Crystal & Space group & System & Theory & Remark & Result \\
\hline
wurtzite AlN & P63mc & Na on Al's site, charge +2, spin 1, about C3v symmetry, nucleus: Na with 4 N at 2.21 to 2.28 Å, part of the defect, 2.21 Å from the atom with the most spin & HSE06 & the ground state is unsure; may be spin-contaminated; the isotropic part lacks core polarization & ²³Na A-tensor eigenvalue with the smallest absolute value 44.6 MHz; ²³Na HFC principal value A$_{i}$ (middle in magnitude) 76.7 MHz; principal component of the sodium-23 hyperfine interaction with the greatest magnitude 76.7 MHz \\
InGaZnO$_{4}$ in the R3m structure with 11.1% P occupancy of the Zn positions (dopant density 1.4×10²¹ cm⁻³) & - & crystal with Ga and Zn in separate layers, periodic array of neutral dopants, at the undoped r2SCAN lattice, site symmetry m, no spin-orbit coupling & LAK on r²SCAN geometries & the same calculation in HSE06 missed its lab check; the host is distorted throughout the cell; another form is close in energy, and other methods may prefer it & calculated Δ(E$_{C}$ − E$_{V}$) of the pristine host with the same density n of jellium-compensated electrons 0.017 eV; optical bandgap increase of the undoped host with as many excess electrons in a homogeneous neutralizing background 1.343 eV; optical effective mass of the undoped host with the same number of electrons added in a jellium background 0.465 m_e; unscreened plasma frequency of the undoped host with the same number of electrons in a jellium background 2.01 eV \\
amorphous phase of In-Ga-Zn-O with 2:3:1 cation stoichiometry & - & O atom (neighbours Ga at 1.87 Å (which has 4 O), Ga at 1.87 Å (4 O), Ga at 1.92 Å (4 O)), defect-free, quenched sample 8, 1 eV broadening, energy scale calibrated to ZnO's measured peak & r²SCAN with half a core hole & such values missed their lab check; a learned potential made the glass & O K-edge onset energy (σ = 0.25 Mb) 533.25 eV; centre of gravity of the oxygen K-edge X-ray absorption spectrum over 528–548 eV 539.29 eV; O K-edge XAS peak position (1st of 3 peaks) 536.5 eV; O K-edge absorption peak energy (2nd of 3 peaks) 539.9 eV; O K-edge photoabsorption peak location (no. 3 of 3) 542.2 eV \\
otherwise clean Si(001)-2×1 & - & band of the bend of SiH bonded to two Si and Sn (the higher in wavenumber of 2 such; one mode per cell) at the reacting site before the step H* + H* → H2(g) (at the two atoms of one dimer (Si-H and Sn-H)), 2.4 nm² cell & rev-vdW-DF2 & not checked against measurements & IR intensity per cell with the field normal to the surface 0.0 km/mol \\
dissociation of Al(Me-amd)(CH$_{3}$)* into Al(Me-amd)* and CH$_{3}$* on Al/Ru-terminated RuAl(110) & - & Me-amd: N,N'-dimethylacetamidinate & r²SCAN+rVV10//rev-vdW-DF2 & the same calculation in rev-vdW-DF2 missed its lab check; the slab's lower magnetic state isn't used & activation barrier relative to the adsorbed reactant 0.09 eV \\
Si$_{0.5}$Ge$_{0.5}$(100) with OH on the Si atom and H on the Ge atom of every dimer, alternating sides along the row & - & band of the symmetric Si-C stretch of CH3 bonded to Si (mixed with the symmetric Si-O stretch of O bonded to two Si; the higher in wavenumber of 2 such; one mode per cell) at the reacting site after the step O-H* + SiMe3(NMe2) → O-SiMe3* + HNMe2, 1.2 nm² cell & PBEsol & one random arrangement of the alloy; the product may have lower forms & bond length averaged over the stretching bonds 1.873 Å \\
clean (001) face of HfO$_{2}$ in the monoclinic phase & - & Co atom (bonded to 7 C, and to 2 Hf of the surface) of intact adsorbed CoCp(CO)2, coverage 0.95 per nm² & PBEsol ΔSCF on r²SCAN+rVV10 geometries & not checked against measurements; the surface is metastable, as it has a lower form; a bond of the surface opens; less sure for a transition metal in a compound & Co 2p3/2 core-level shift relative to Co bonded to 7 C in gas-phase CpCo(CO)2 -1.33 eV \\
WSe$_{2}$ in the monolayer limit & - & one impact of a neutral 25 eV Xe atom, incident along the normal, on a line that passes 0.51 Å from Se at the top and 1.48 Å from W 1.7 Å below the top, slab at 0 K, depths below the host's highest atom, negative above it & r²SCAN molecular dynamics & one trajectory, not a mean & instantaneous penetration depth of the projectile at 75.3 fs -1.08 Å; instantaneous penetration depth of the projectile at 119.7 fs -1.18 Å; instantaneous penetration depth of the projectile at 161.7 fs -1.72 Å; instantaneous penetration depth of the projectile at 203.7 fs -2.38 Å; instantaneous penetration depth of the projectile at 239.7 fs -2.96 Å \\
columbium (Nb) & No. 229 & Rh$_{Nb}$ defect & optB86b-vdW on r²SCAN geometries & not checked against measurements & solution energy of Rh relative to bulk Rh -1.29 eV \\
unpassivated clean GaSb(110) surface & - & reaction PH3(g) → PH2* + H* (dissociative adsorption; PH2 goes to the Ga atom and H to the Sb atom) at two bonded surface atoms (bare Ga and bare Sb), 1.58 nm² cell & transition-state theory on rev-vdW-DF2//r²SCAN+rVV10 & r2SCAN+rVV10 missed its lab check on barriers & log10 of the number of barrier crossings per second per free site from the gas at 1 Torr, 400 °C -2.3; log10 of the number of barrier crossings per second per free site from the gas at 1 Torr, 550 °C -1.3; log10 of the number of barrier crossings per second per free site from the gas at 1 Torr, 700 °C -0.6; log10[k(400 °C)/s⁻¹], starting from the adsorbed state 3.6; log10[k(550 °C)/s⁻¹], starting from the adsorbed state 5.3; log10[k(700 °C)/s⁻¹], starting from the adsorbed state 6.5 \\
the reaction PH* → H* + P* on Al-terminated NiAl(100) & - & - & harmonic transition-state theory on RPBE//rev-vdW-DF2 & - & log10(k$_{1}$/s⁻¹), forward step, T = 200 °C 5.4; log10(k$_{1}$/s⁻¹), forward step, T = 300 °C 6.7; log10(k$_{1}$/s⁻¹), forward step, T = 400 °C 7.6; log₁₀(k_−1/s⁻¹), reverse step, per site with θ = 1 for each reacting adsorbate, T = 300 °C 1.1 \\
A-type lanthanum sesquioxide & - & H$_{i}$–Zr$_{La}$ center, charge 0, C1 but nearly Cs symmetry, local vibrational mode: the highest of 5 & r2SCAN & the structure may be metastable in r2SCAN & proportion of the vibrational mode's kinetic energy localised on the hydrogen of the defect 0.97; polar angle θ of the displacement relative to c (defect H) 89 ° \\